formula, space group, system, functional, calculated E_gap [eV]
CdZn2Se3, P31m, on the lattice of CdZn2S3, OFR2, 1.56
Nb3V2Cr, Cmmm, "+3.6% biaxial strain in the (001) plane, other dimensions held", HSE06, 0.00
TaIrSi, F-43m, -, PBEsol, 0.74
ordered Sc0.25Al0.75N, #156, under biaxial strain of -2% in the (0001) plane, r2SCAN, 3.28